According to PBE0-D3(BJ)/SMD//B3LYP-D4, the aqueous oxidation of the Si-Si bond of SiH2(OH)-Si(GeH3)3 (a cluster model of SiGe) by HO2⁻ (reactants plus 3 explicit H2O, etchant conc. 1 M, multistep oxidative route) (remark: this method missed its lab check; the change with temperature is unreliable) has a log10 of the Eyring rate per bond in s⁻¹ (80 °C, 1 mol/L of etchant) of 7.2.